First-principles data

- InZnAsTe (No. 31): derived from HSE06, and from the study of doping limits (r2SCAN+rVV10, against HSE06's band edges) width of the Fermi-level window between the doping limits 1.10 eV
- ordered Cd0.2Zn0.8O (No. 119): derived from HSE06, and from the study of doping limits (r2SCAN, against HSE06's band edges) width of the Fermi-level window between the doping limits 3.46 eV
- AgZn2AlTe4 (I-42m): derived from HSE06, and from the study of doping limits (r2SCAN+rVV10, against HSE06's band edges) width of the Fermi-level window between the doping limits 0.83 eV
- Ag2ZnSiS4 (I-4): derived from HSE06+D3, and from the study of doping limits (r2SCAN, against HSE06's band edges) width of the Fermi-level window between the doping limits 1.52 eV
- ordered Mg0.5Cd0.5Te (No. 115): derived from HSE06, and from the study of doping limits (r2SCAN+rVV10, against HSE06's band edges) width of the Fermi-level window between the doping limits 2.20 eV
- AlInO3 (No. 194): derived from HSE06, and from the study of doping limits (r2SCAN, against HSE06's band edges) width of the Fermi-level window between the doping limits 3.95 eV
- Zn2HgSe3 (No. 9): derived from HSE06, and from the study of doping limits (r2SCAN+rVV10, against HSE06's band edges) width of the Fermi-level window between the doping limits 1.83 eV
- MgAl2Te2S2 (R-3m): derived from HSE06+D3, and from the study of doping limits (r2SCAN+rVV10, against HSE06's band edges) width of the Fermi-level window between the doping limits 1.51 eV
- In3CuP2Te2 (No. 42): derived from HSE06, and from the study of doping limits (r2SCAN, against HSE06's band edges) width of the Fermi-level window between the doping limits 0.39 eV
- stannite-type InZn2CuS4: derived from HSE06, and from the study of doping limits (r2SCAN, against HSE06's band edges) width of the Fermi-level window between the doping limits 1.19 eV
- chalcopyrite CuBS2: derived from HSE06+D3, and from the study of doping limits (r2SCAN, against HSE06's band edges) width of the Fermi-level window between the doping limits 1.89 eV
- ordered ZnTe0.2Se0.8 (No. 82): derived from HSE06, and from the study of doping limits (r2SCAN, against HSE06's band edges) width of the Fermi-level window between the doping limits 2.66 eV
- Sn3O4 (tritin tetroxide) (No. 14): derived from HSE06, and from the study of doping limits (r2SCAN+rVV10, against HSE06's band edges) width of the Fermi-level window between the doping limits 2.96 eV
- ordered In0.75Al0.25Sb (No. 215): derived from HSE06, and from the study of doping limits (r2SCAN+rVV10, against HSE06's band edges) width of the Fermi-level window between the doping limits 1.76 eV
- ordered CdSn0.5Ge0.5P2 (No. 82): derived from HSE06, and from the study of doping limits (r2SCAN, against HSE06's band edges) width of the Fermi-level window between the doping limits 1.39 eV
- CaAl2Si2-type BaCd2As2 (P-3m1): derived from HSE06, and from the study of doping limits (r2SCAN, against HSE06's band edges) width of the Fermi-level window between the doping limits 1.89 eV
- CuPtPS2 (Cmc21): derived from HSE06, and from the study of doping limits (r2SCAN, against HSE06's band edges) width of the Fermi-level window between the doping limits 2.48 eV
- Zn2CaP2 (No. 164): derived from HSE06, and from the study of doping limits (r2SCAN, against HSE06's band edges) width of the Fermi-level window between the doping limits 2.18 eV
- WYN3 (No. 15): derived from HSE06, and from the study of doping limits (r2SCAN, against HSE06's band edges) width of the Fermi-level window between the doping limits 2.18 eV
- wurtzite gallium nitride: derived from HSE06, and from the study of doping limits (r2SCAN, against HSE06's band edges) width of the Fermi-level window between the doping limits 4.26 eV
- Sc2Se2S (C2/m): derived from HSE06, and from the study of doping limits (r2SCAN+rVV10, against HSE06's band edges) width of the Fermi-level window between the doping limits 1.71 eV
- CuBe2GaTe4 (I-4): derived from HSE06, and from the study of doping limits (r2SCAN, against HSE06's band edges) width of the Fermi-level window between the doping limits 0.93 eV
- Sc2Te3 (scandium(III) telluride) (No. 70): derived from HSE06, and from the study of doping limits (r2SCAN+rVV10, against HSE06's band edges) width of the Fermi-level window between the doping limits 1.56 eV
- AlIn4As3Se3 (No. 25): derived from HSE06, and from the study of doping limits (r2SCAN, against HSE06's band edges) width of the Fermi-level window between the doping limits 1.01 eV
- ordered Mg0.5Zn0.5O (No. 156): derived from HSE06, and from the study of doping limits (r2SCAN, against HSE06's band edges) width of the Fermi-level window between the doping limits 4.39 eV
- Sn2Ca5As6 (No. 55): derived from HSE06, and from the study of doping limits (r2SCAN+rVV10, against HSE06's band edges) width of the Fermi-level window between the doping limits 1.64 eV
- GaNdTe2 (No. 11): derived from HSE06, and from the study of doping limits (r2SCAN+rVV10, against HSE06's band edges) width of the Fermi-level window between the doping limits 0.91 eV
- ordered Mg0.25Zn0.75Te (No. 121): derived from HSE06, and from the study of doping limits (r2SCAN+rVV10, against HSE06's band edges) width of the Fermi-level window between the doping limits 2.26 eV
- TaCu3Te3S (No. 160): derived from HSE06, and from the study of doping limits (r2SCAN+rVV10, against HSE06's band edges) width of the Fermi-level window between the doping limits 1.51 eV
- scheelite-type barium tungstate: derived from HSE06, and from the study of doping limits (r2SCAN, against HSE06's band edges) width of the Fermi-level window between the doping limits 4.10 eV
- In2Sr3P4 (No. 58): derived from HSE06, and from the study of doping limits (r2SCAN, against HSE06's band edges) width of the Fermi-level window between the doping limits 2.01 eV
- MgAs4 (P41212): derived from HSE06, and from the study of doping limits (r2SCAN+rVV10, against HSE06's band edges) width of the Fermi-level window between the doping limits 2.21 eV